PBEsol on r²SCAN geometries gives interstitial O (0.3 Å into the electrode from the electrode's outer plane; nearest its centre are O at 0.0 Å, Ti at 2.0 Å and Ti at 2.1 Å) in a stack of m-phase HfO₂(010) film between TiN(001) contacts with 7.5 added oxygen atoms per square nanometer (remark: atoms' shifts narrowly missed their lab check; one small model of the interface; includes a wider rearrangement of the stack; atoms move off their sites) an initial-state O 1s binding-energy shift caused by the defect (one atom 3.1 Å from the defect's centre) of -0.20 eV, an initial-state Ti 2p binding-energy shift caused by the defect (one atom 3.2 Å from the defect's centre) of -0.46 eV and an initial-state N 1s binding-energy shift caused by the defect (one atom 3.3 Å from the defect's centre) of -0.09 eV.